the aqueous cleavage of the Si-O bond of Si(OH)2-O in the ring Si(OH)2O(SiH2O)4 (a cluster model of SiO2) by HF with HCl, 3 further explicit waters, etchant at 1 mol/L, its parts already together, associative path
functional: ωB97M-V/C-PCM//B3LYP-D4
remark: this method missed its lab check; the change with temperature is unreliable
lg(k/s⁻¹) per bond from Eyring theory at 80 °C and c(preassociated etchant) = 1 mol/L: 1.4

Si-Si bond oxidation by CH3CO3H with HF in aqueous solution, SiH2F-SiH3 cluster model of silicon, stepwise oxidation by 1 molar preassociated etchant with 3 added explicit waters
functional: r2SCAN-D4/SMD//B3LYP-D4
remark: this method missed its lab check; the change with temperature is unreliable
lg(k/s⁻¹) per bond from Eyring theory at 80 °C and c(preassociated etchant) = 1 mol/L: 6.7

NH3-mediated W–O bond hydrolysis in WO2(OH)–OWO2OH (WO3 cluster model) in water, hydrolysis in 1 M etchant with 3 extra explicit solvent waters
functional: LC-ωPBE-D3(BJ)/SMD//B3LYP-D4
remark: this method missed its lab check; the change with temperature is unreliable; the vibrations don't confirm a saddle; the metal has fewer neighbors than in many solids, so may react far more easily than its film; the metal may hold too few waters; ωB97M-V's barriers on metals are below measured ones; forms with a further bridge, which can be much lower, were left out
decadic logarithm of the Eyring–Polanyi rate per bond in s⁻¹ at 80 °C with etchant at 1 mol dm⁻³: 6.2

the aqueous cleavage of the Si-Cl bond of SiH(SiH3)2-Cl (a cluster model of silicon after a halogen's etch) by HF2⁻, 3 further explicit waters, etchant at 1 mol/L, associative path
functional: r2SCAN-D4/SMD//B3LYP-D4
remark: this method missed its lab check; the change with temperature is unreliable; rough, as its top isn't a saddle
decadic logarithm of the Eyring–Polanyi rate per bond in s⁻¹ at 80 °C with etchant at 1 mol dm⁻³: 7.5

cleavage of the Zr–O bond of Zr(OH)3–OSi(OH)3, a molecular model of zirconium silicate, by H2O2 in aqueous solution with retention of the O–O linkage, 3 additional explicit water molecules, 1 M etchant, pathway in which the metal first binds the incoming group
functional: PBE0-D3(BJ)/SMD//B3LYP-D4
remark: this method missed its lab check; the change with temperature is unreliable; the metal has fewer neighbors than in many solids, so may react far more easily than its film; the metal may hold too few waters; ωB97M-V's barriers on metals are below measured ones; forms with a further bridge, which can be much lower, were left out
decadic logarithm of the Eyring–Polanyi rate per bond in s⁻¹ at 80 °C with etchant at 1 mol dm⁻³: 5.7

Ge-N bond breaking by aqueous H3PO4 etchant on surface-oxidized Ge nitride (surface cluster model GeF3-NHGe(OH)3), 1 M etchant, 3 more waters treated explicitly, associative channel
functional: LC-ωPBE-D3(BJ)/SMD//B3LYP-D4
remark: this method missed its lab check; the change with temperature is unreliable
decadic logarithm of the Eyring–Polanyi rate per bond in s⁻¹ at 80 °C with etchant at 1 mol dm⁻³: 3.3
decadic logarithm of the Eyring–Polanyi rate per bond in s⁻¹ at 160 °C with etchant at 1 mol dm⁻³: 5.2

breaking of the Hf-O bond by H3PO4(aq) in hafnium silicate modeled as the cluster Hf(OSiH3)2(OH)-OSiH3, 3 additional explicit water molecules, 1 M etchant, pathway in which the metal first binds the incoming group
functional: PBE0-D3(BJ)/SMD//B3LYP-D4
remark: this method missed its lab check; the change with temperature is unreliable; the metal has fewer neighbors than in many solids, so may react far more easily than its film; the metal may hold too few waters; ωB97M-V's barriers on metals are below measured ones; forms with a further bridge, which can be much lower, were left out
decadic logarithm of the Eyring–Polanyi rate per bond in s⁻¹ at 80 °C with etchant at 1 mol dm⁻³: 3.7
decadic logarithm of the Eyring–Polanyi rate per bond in s⁻¹ at 160 °C with etchant at 1 mol dm⁻³: 5.3

aqueous Si-N acid hydrolysis of SiF3-NHSiH3 (SiN cluster model) with H3O⁺, 1 M etchant, 4 more waters treated explicitly, associative channel
functional: ωB97M-V/C-PCM//B3LYP-D4
remark: this method missed its lab check; the change with temperature is unreliable; probably too high, as the hydronium must stay beside the bond; ωB97M-V's Si-N barriers are far below those from measured etch rates
decadic logarithm of the Eyring–Polanyi rate per bond in s⁻¹ at 80 °C with etchant at 1 mol dm⁻³: 2.6
decadic logarithm of the Eyring–Polanyi rate per bond in s⁻¹ at 160 °C with etchant at 1 mol dm⁻³: 2.8

the aqueous cleavage of the Si-O bond of Si(OH)2F-OH by HF with H3PO4, 3 further explicit waters, etchant at 1 mol/L, its parts already together, associative path
functional: ωB97M-V/C-PCM//B3LYP-D4
remark: this method missed its lab check; the change with temperature is unreliable
lg(k/s⁻¹) per bond from Eyring theory at 80 °C and c(preassociated etchant) = 1 mol/L: 3.4
lg(k/s⁻¹) per bond from Eyring theory at 160 °C and c(preassociated etchant) = 1 mol/L: 3.1

the aqueous cleavage of the Ge-O bond of Ge(OH)3-OGe(OH)3 (a cluster model of GeO2) by HF2⁻, 6 further explicit waters, etchant at 1 mol/L, associative path
functional: ωB97M-V/C-PCM//B3LYP-D4
remark: this method missed its lab check; the change with temperature is unreliable
decadic logarithm of the Eyring–Polanyi rate per bond in s⁻¹ at 80 °C with etchant at 1 mol dm⁻³: 8.3

the aqueous cleavage of the Si-Si bond of Si(SiH3)F2-SiH3 (a cluster model of silicon) by water, 4 further explicit waters, in pure water, associative path
functional: LC-ωPBE-D3(BJ)/SMD//B3LYP-D4
remark: this method missed its lab check; the change with temperature is unreliable
log10(k_Eyring/s⁻¹) per bond at 80 °C in pure water: -1.9
log10(k_Eyring/s⁻¹) per bond at 160 °C in pure water: -1.0

the aqueous cleavage of the Si-N bond of SiCl(OH)2-NHSiH3 (a cluster model of nitride with leftover Cl) by F⁻, 3 further explicit waters, etchant at 1 mol/L, associative path
functional: DLPNO-CCSD(T)/CBS//B3LYP-D4 plus ωB97M-V/SMD solvation
remark: this method missed its lab check; ωB97M-V's Si-N barriers are far below those from measured etch rates
decadic logarithm of the Eyring–Polanyi rate per bond in s⁻¹ at 25 °C with etchant at 1 mol dm⁻³: -2.1

HF2⁻-mediated aqueous scission of the edge Si-H bond of SiH-H in a 10-atom silicon cage capped with H in (100)-face fashion, 1 M etchant, 3 more waters treated explicitly, associative channel
functional: LC-ωPBE-D3(BJ)/SMD//B3LYP-D4
remark: this method missed its lab check; the change with temperature is unreliable
decadic logarithm of the Eyring–Polanyi rate per bond in s⁻¹ at 80 °C with etchant at 1 mol dm⁻³: -1.2

water-induced Si–H scission in SiH(OH)2-H under aqueous conditions, associative mechanism, in pure water, 3 extra water molecules treated explicitly
functional: LC-ωPBE-D3(BJ)/SMD//B3LYP-D4
remark: this method missed its lab check; the change with temperature is unreliable
log10(k_Eyring/s⁻¹) per bond at 80 °C in pure water: -3.8
log10(k_Eyring/s⁻¹) per bond at 160 °C in pure water: -2.3

aqueous cleavage of the Ge-Si bond of Ge(OH)2-Si on an edge of a ten-atom cage cut from silicon and capped with H, as on a (100) face, with Si elsewhere (a cluster model of SiGe) by water, +3 explicit H2O, pure H2O, direct, no adduct
functional: LC-ωPBE-D3(BJ)/SMD//B3LYP-D4
remark: this method missed its lab check; the change with temperature is unreliable; rough, as its top isn't a saddle; ωB97M-V's barriers for Ge and SiGe are far above those from measured etch rates
log10(k_Eyring/s⁻¹) per bond at 80 °C in pure water: -10.8
log10(k_Eyring/s⁻¹) per bond at 160 °C in pure water: -8.2

water attack on cluster-modeled SiGe (Si(GeH3)(OH)2-GeH3) with Si-Ge bond rupture in aqueous solution, associative mechanism, in pure water, 6 extra water molecules treated explicitly
functional: LC-ωPBE-D3(BJ)/SMD//B3LYP-D4
remark: this method missed its lab check; the change with temperature is unreliable; ωB97M-V's barriers for Ge and SiGe are far above those from measured etch rates
log10(k_Eyring/s⁻¹) per bond at 80 °C in pure water: -1.4
log10(k_Eyring/s⁻¹) per bond at 160 °C in pure water: -0.8

aqueous-phase Si–N bond cleavage of Si(OSiH3)3–NHSiH3 (silicon oxynitride cluster) by HF alongside HCl, microsolvated by 3 additional H2O, c(preassociated etchant) = 1 mol/L, associative path
functional: LC-ωPBE-D3(BJ)/SMD//B3LYP-D4
remark: this method missed its lab check; the change with temperature is unreliable; ωB97M-V's Si-N barriers are far below those from measured etch rates
lg(k/s⁻¹) per bond from Eyring theory at 80 °C and c(preassociated etchant) = 1 mol/L: 5.8

wet-etch step in which aqueous HF2⁻ with NH4⁺ cleaves the Ge-Ge bond of Ge(GeH3)2(OH)-GeH3 (cluster model of Ge), with 3 extra waters treated explicitly, 1 mol L⁻¹ preassembled etchant, direct pathway involving no adduct
functional: r2SCAN-D4/SMD//B3LYP-D4
remark: this method missed its lab check; the change with temperature is unreliable; ωB97M-V's barriers for Ge and SiGe are far above those from measured etch rates
lg(k/s⁻¹) per bond from Eyring theory at 80 °C and c(preassociated etchant) = 1 mol/L: -7.4

Al-As bond breaking by HF(aq) in AlAs modeled as an AlCl2(H2O)-AsH2 cluster, adduct-free direct pathway, 1 M etchant, 3 added explicit waters
functional: ωB97M-V/C-PCM//B3LYP-D4
remark: this method missed its lab check; the change with temperature is unreliable; the metal has fewer neighbors than in many solids, so may react far more easily than its film; the metal may hold too few waters; ωB97M-V's barriers on metals are below measured ones
decadic logarithm of the Eyring–Polanyi rate per bond in s⁻¹ at 80 °C with etchant at 1 mol dm⁻³: 1.7

Si–N bond-breaking reaction between HF2⁻ and a cluster mimicking silicon nitride (Si(NH2)2(OH)-NHSiH3) under aqueous conditions, 1 M etchant, 2 more waters treated explicitly, associative channel
functional: PBE0-D3(BJ)/SMD//B3LYP-D4
remark: this method missed its lab check; the change with temperature is unreliable; probably overstates the barrier, as another protonated group would leave first; ωB97M-V's Si-N barriers are far below those from measured etch rates
decadic logarithm of the Eyring–Polanyi rate per bond in s⁻¹ at 80 °C with etchant at 1 mol dm⁻³: 1.8

F⁻-induced cleavage of the Si-C bond of SiF3-CH2F in water (cluster model of an as-deposited or plasma-treated low-k film), 1 M etchant, 3 more waters treated explicitly, associative channel
functional: LC-ωPBE-D3(BJ)/SMD//B3LYP-D4
remark: this method missed its lab check; the change with temperature is unreliable
decadic logarithm of the Eyring–Polanyi rate per bond in s⁻¹ at 80 °C with etchant at 1 mol dm⁻³: -5.1

the aqueous cleavage of the Ge-Ge bond of GeH2(OH)-GeH3 (a cluster model of germanium) by water (helped by H3PO4), 3 further explicit waters, etchant at 1 mol/L, direct path with no adduct
functional: ωB97M-V/C-PCM//B3LYP-D4
remark: this method missed its lab check; the change with temperature is unreliable; ωB97M-V's barriers for Ge and SiGe are far above those from measured etch rates
decadic logarithm of the Eyring–Polanyi rate per bond in s⁻¹ at 80 °C with etchant at 1 mol dm⁻³: -13.0
decadic logarithm of the Eyring–Polanyi rate per bond in s⁻¹ at 160 °C with etchant at 1 mol dm⁻³: -10.1

aqueous scission of the Si-Si bond in Si(OH)F-Si by OH⁻ together with N(CH3)4⁺ on the edge of a 10-atom silicon cage terminated with H, a cluster model of Si (100), microsolvated by 3 additional H2O, c(preassociated etchant) = 1 mol/L, associative path
functional: PBE0-D3(BJ)/SMD//B3LYP-D4
remark: this method missed its lab check; the change with temperature is unreliable
lg(k/s⁻¹) per bond from Eyring theory at 80 °C and c(preassociated etchant) = 1 mol/L: 3.6

aqueous cleavage of the Si-O bond of Si(OH)2-O in the ring Si(OH)2O(SiH2O)4 (a cluster model of SiO2) by OH⁻ with N(CH3)4⁺, microsolvated by 3 additional H2O, c(preassociated etchant) = 1 mol/L, associative path
functional: PBE0-D3(BJ)/SMD//B3LYP-D4
remark: this method missed its lab check; the change with temperature is unreliable
lg(k/s⁻¹) per bond from Eyring theory at 80 °C and c(preassociated etchant) = 1 mol/L: 2.1

hydrolytic Zr–N bond scission by H2O in aqueous solution (oxidised zirconium nitride surface modelled as a ZrF3-NHZr(OH)3 cluster), extra explicit H2O: 3, medium: pure water, reaction: hydrolysis
functional: PBE0-D3(BJ)/SMD//B3LYP-D4
remark: this method missed its lab check; the change with temperature is unreliable; the metal has fewer neighbors than in many solids, so may react far more easily than its film; the metal may hold too few waters; ωB97M-V's barriers on metals are below measured ones; forms with a further bridge, which can be much lower, were left out
log10(k_Eyring/s⁻¹) per bond at 80 °C in pure water: 5.1
log10(k_Eyring/s⁻¹) per bond at 160 °C in pure water: 6.6

the aqueous cleavage of the Si-N bond of SiF3-N(SiH3)2 (a cluster model of silicon nitride) by HF2⁻, no further explicit waters, etchant at 1 mol/L, associative path
functional: r2SCAN-D4/SMD//B3LYP-D4
remark: this method missed its lab check; the change with temperature is unreliable; with so few waters the barrier may be far off; ωB97M-V's Si-N barriers are far below those from measured etch rates
decadic logarithm of the Eyring–Polanyi rate per bond in s⁻¹ at 80 °C with etchant at 1 mol dm⁻³: 6.3

Sn-N bond breaking by aqueous HCl etchant on surface-oxidized Sn nitride (surface cluster model Sn(OH)3-NHSn(OH)3), 3 more waters included explicitly, 1 mol dm⁻³ etchant with its components already associated, metal first takes up the new ligand
functional: ωB97M-V/C-PCM//B3LYP-D4
remark: this method missed its lab check; the change with temperature is unreliable; the metal has fewer neighbors than in many solids, so may react far more easily than its film; the metal may hold too few waters; ωB97M-V's barriers on metals are below measured ones; forms with a further bridge, which can be much lower, were left out
lg(k/s⁻¹) per bond from Eyring theory at 80 °C and c(preassociated etchant) = 1 mol/L: 2.0

H3PO4-mediated Si–O bond hydrolysis in Si(OH)3–OSi(OSiH3)3 (SiO2 cluster model) in water, 1 M etchant, 3 more waters treated explicitly, associative channel
functional: LC-ωPBE-D3(BJ)/SMD//B3LYP-D4
remark: this method missed its lab check; the change with temperature is unreliable
decadic logarithm of the Eyring–Polanyi rate per bond in s⁻¹ at 80 °C with etchant at 1 mol dm⁻³: 1.5
decadic logarithm of the Eyring–Polanyi rate per bond in s⁻¹ at 160 °C with etchant at 1 mol dm⁻³: 1.5

Si-O bond breaking by OH⁻(aq) in SiO2 modeled as a SiF3-OSiF3 cluster, 1 M etchant, 3 more waters treated explicitly, associative channel
functional: ωB97M-V/C-PCM//B3LYP-D4
remark: this method missed its lab check; the change with temperature is unreliable
decadic logarithm of the Eyring–Polanyi rate per bond in s⁻¹ at 80 °C with etchant at 1 mol dm⁻³: 5.5

reaction of HF(aq) with the low-k SiOCH model cluster Si(CH3)(OH)2-OSiH3 that cleaves the Si–O bond, without additional explicit water molecules, etchant 1 mol L⁻¹, associative route
functional: LC-ωPBE-D3(BJ)/SMD//B3LYP-D4
remark: this method missed its lab check; the change with temperature is unreliable
decadic logarithm of the Eyring–Polanyi rate per bond in s⁻¹ at 80 °C with etchant at 1 mol dm⁻³: -2.8

Si–Si bond scission in SiH3-SiH3 (Si cluster model) by aqueous OH⁻, 1 M etchant, 4 more waters treated explicitly, associative channel
functional: ωB97M-V/C-PCM//B3LYP-D4
remark: this method missed its lab check; the change with temperature is unreliable
decadic logarithm of the Eyring–Polanyi rate per bond in s⁻¹ at 80 °C with etchant at 1 mol dm⁻³: 5.5

aqueous cleavage of the In-N bond of InF2(H2O)-NHIn(OH)2(H2O) (a cluster model of InN) by H2O2 (keeping its O-O bond), 3 additional explicit water molecules, 1 M etchant, pathway in which the metal first binds the incoming group
functional: LC-ωPBE-D3(BJ)/SMD//B3LYP-D4
remark: this method missed its lab check; the change with temperature is unreliable; the metal has fewer neighbors than in many solids, so may react far more easily than its film; the metal may hold too few waters; ωB97M-V's barriers on metals are below measured ones; forms with a further bridge, which can be much lower, were left out
decadic logarithm of the Eyring–Polanyi rate per bond in s⁻¹ at 80 °C with etchant at 1 mol dm⁻³: 2.2